First-principles data

compound	space group	case	theory	theoretical energy gap [eV]
MgCdW2O8	P2	+3.6% uniaxial strain along [001]	DFT (PBEsol)	3.06
ThFe2	Fd-3m, no. 227	-	DFT-LDA	0.00
B20 CoSi	P213, no. 198	-	HSEsol	0.00
LuTaO4	I-4m2	on the lattice of ScTaO4	DFT (PBE)	2.71